First-principles data

- hexagonal Co in P63/mmc, cleavage along a (0001) plane doped with Pd at Co sites, Pd areal density 4.78 nm⁻², i.e. 1 per 4 in-plane primitive cells, uncharged cell, interlayer spacing 1.98 Å at the cut: r2SCAN on rescaled PBEsol geometries (remark: the same calculation in PBEsol missed its lab check) relaxed ΔW_sep per Pd atom (bulk-to-surface E_seg, negative if embrittling) -0.64 eV, relative change in relaxed cleavage energy compared with the pristine crystal -11.0 %